Computed values

rev-vdW-DF2 predicts that Bi_Sb in Ca2Pd6Sb3 in P31m, no. 157 (1-in-9 replacement) (remark: doubtful: it includes the strain energy of another functional's geometry) has a substitution energy E_sub of 0.71 eV.
r²SCAN+rVV10 gives Au substituting for Cu (next to 7 Cu, 2 Ni and 3 Zn) in NiCu7Zn4 in P-1 (1 in 14) (remark: doubtful: it includes the strain energy of another functional's geometry) a substitution energy E_sub of -0.01 eV.
DFT (PBEsol) gives Sn_Nb (next to 1 C and 5 N) in Ti5Nb3C2N6 in Pm, no. 6 (1-in-6 replacement) a substitution energy E_sub of 5.47 eV.
DFT (r2SCAN) gives Mo_Si in tantalum disilicide in P3212, no. 153 (1-in-18 replacement) a substitution energy E_sub of 2.24 eV.
DFT (PBEsol) predicts that Zn substituting for Al in ScCu4Al in F-43m (1 in 4) has a substitution energy E_sub of 0.45 eV.
DFT (PBEsol) predicts that Fe_Ga (next to 6 Ga and 6 Ti) in Ti3TaGa2N2 in P3m1, no. 156 (1-in-8 replacement) has a substitution energy E_sub of 1.56 eV.
WC gives Hg_Cu in ScCuSnS3 in P21/m, no. 11 (1-in-6 replacement) (remark: doubtful: it includes the strain energy of another functional's geometry) a substitution energy E_sub of 1.97 eV.
DFT (PBEsol) gives Sb substituting for P (next to 1 Al and 3 Ga) in Ga6AlP2As5 in Cm (1 in 6) a substitution energy E_sub of 0.85 eV.